First-principles data

| compound | space group | system | theory | result |
|---|---|---|---|---|
| tetragonal Pd$_5$TlP | P4/mmm | - | r²SCAN | electrical resistivity due to phonon scattering at 300 K along the least resistive direction 10.25 μΩ-cm |
| Pb3GeO5 | P21 | - | r²SCAN | shear elastic modulus 25 GPa; E-modulus 59 GPa |
| cubic CuNi$_2$O$_4$ | Fd$\bar{3}$m | (310) slab | r²SCAN | work function Φ 5.73 eV |
| LiNbO3-type ZnTiO3 | R3c | - | r²SCAN | phonon thermal conductivity κ$_{ph}$ in the direction where it is highest, from the Boltzmann equation with r2SCAN at 300 K 5.68 W/m-K |